Simulation summary

* CoNb$_2$N$_3$ (P$\bar{6}$2m, No. 189): r2SCAN calculated bandgap 0.00 eV
* ArYF3 (P21), no spin: r²SCAN+rVV10 calculated bandgap 7.69 eV
* La$_6$Co$_5$GeC$_5$ (P$\bar{1}$, No. 2): r2SCAN calculated bandgap 0.00 eV
* Na$_4$CdO$_3$ (Imm2, No. 44): GW (G0W0@HSE06) calculated bandgap 3.90 eV
* BiMnF$_6$ (C2/m, No. 12): r²SCAN+U+rVV10 calculated bandgap 1.34 eV
* niobium ditelluride (P6$_3$/mmc, No. 194): HSE06 calculated bandgap 0.00 eV; vs measured: NbTe2 (C2/m): band gap 0 eV (a metal, no gap)
* Y$_2$Zr$_2$O$_2$N$_2$I$_3$F (P2$_1$/m, No. 11): HSE06 calculated bandgap 2.32 eV
* Fe$_2$AlVO$_6$ (P1, No. 1): r²SCAN+U calculated bandgap 1.11 eV
* Sc2GeTe (R-3m): HSE06 with spin-orbit coupling calculated bandgap 0.00 eV
* barium carbonate (R$\bar{3}$c, No. 167): DD-r²SCANH with spin-orbit coupling calculated bandgap 8.30 eV
* NaRuO$_3$ (R$\bar{3}$, No. 148): HSE06 calculated bandgap 2.31 eV
* magnesium cyanamide (I$\bar{4}$2d, No. 122): HSE06 calculated bandgap 5.52 eV